Simulation summary

Mn2CoZn (P4mm), Cu substituting for Co, 1 in 8 by DFT (PBEsol) (remark: doubtful) => substitution energy 0.05 eV
beta-TeO3, Te-site vanadium, 1/8 substitution by DFT (PBEsol) => net spin moment of the cell 1 μB, largest spin moment on one atom 0.103 μB
U2Sb2BiAs (P-4m2, no. 115) by DFT (PBEsol) => density of states within about 0.4 eV of the Fermi level 2.158 states/eV per atom, spin polarisation near the Fermi level 74.98 %, largest spin moment on one atom 1.715 μB, energy of mixing from USbBi and USbAs in the P4/nmm structure 18.71 meV/atom
CsNaPo (P4/nmm), (100) surface, 13.4 Å film by DFT-LDA => ionization potential 3.66 eV
SnCr2ZnO6 (R3, no. 146), O-site F (site 2 of 2), 1/24 substitution by DFT (PBEsol) => substitution energy 0.77 eV
AlIn4P4As (100) (I-4m2, no. 119), 8.3 Å slab by DFT (PBEsol) => theoretical band gap 1.09 eV
Ni6MgP4 (P-6m2, no. 187) by r2SCAN meta-GGA => density 6.418 g/cm³, mean distance to the nearest neighbour 2.284 Å, lattice constant a 6.618 Å, lattice constant c 3.413 Å, mean distance from P to its 6 nearest neighbours 2.300 Å
TaSc4P5 (Immm, no. 71) by MACE-MPA-0 (machine-learned potential) => bulk modulus 113 GPa
CaAl3Ge (P1), Sr substituting for Ca, 1 in 5 by MACE-MPA-0 (machine-learned potential) => substitution energy -0.08 eV
Sc6Te2Se (C2/m, no. 12) by PET-MAD-S 1.6 (machine-learned potential) => bulk modulus 69 GPa
Sn2NbSe2S4 (C2/m, no. 12) by r2SCAN+D3(BJ)-ATM => formation energy -0.68 eV/atom
TaIr7 (Fm-3m) by DFT (PBEsol) => density of states within about 0.4 eV of the Fermi level 0.736 states/eV per atom